First-principles data

| Compound | Space group | System | Functional | Result |
|---|---|---|---|---|
| Pt4SeS7 | - | sheet | r2SCAN | a 7.113 Å; avg. NN distance r$_{NN}$ 2.397 Å; out-of-plane distance between the outermost atoms 2.668 Å; distance from selenium to the closest atom in its first coordination shell 2.494 Å; longest Se bond length in the first coordination shell 2.494 Å |
| rhombohedral MnFeBiSrO$_{6}$ | R3 | - | HSEsol | calculated energy gap 2.31 eV |